rhombohedral Al (R-3m); PBEsol; C13 56.36 GPa; C33 125.9 GPa; C44 19.46 GPa; Poisson's ratio (Voigt–Reuss–Hill average) 0.350; longitudinal sound speed in the polycrystalline material 6.517 km/s; isotropic aggregate VS 3.133 km/s [experiment: Al (Fm-3m): longitudinal speed of sound 6.42 km/s (298 K); Al (face-centered cubic, Fm-3m): Poisson's ratio 0.34; Al (phase not stated): transverse speed of sound 3040 m/s, or 3.04 km/s (polycrystal, 293 K, isotropic, unbounded solid)]
tetragonal AgSrO2 (P4/mmm); r2SCAN; C13 28.82 GPa; C33 142.0 GPa; C44 27.78 GPa; Poisson's ratio (Voigt–Reuss–Hill average) 0.283; longitudinal sound speed in the polycrystalline material 5.276 km/s; isotropic aggregate VS 2.901 km/s